Calculated properties

crystal, symmetry, case, measured, functional, remark, result
magnetite (Fe3O4), Fd-3m, "+2.4% uniaxial strain along [111], other dimensions held", "unstrained Fe3O4 (inverse spinel, Fd-3m): saturation moment per atom 0.586 μB (low temperature)", DFT (PBE), not the ground state, magnetization M 1.97 μB/atom
TiRu2Cu, P4/mmm, on the lattice of TiRu2Al, -, DFT (PBEsol), -, calculated band gap 0.00 eV
Pb₃HfSn₂O₉, No. 123, -, -, DFT (PBEsol), -, enthalpy of formation -1.85 eV per atom
In₄Se₃S, No. 160, -, -, PBEsol+D3, -, enthalpy of formation -0.55 eV per atom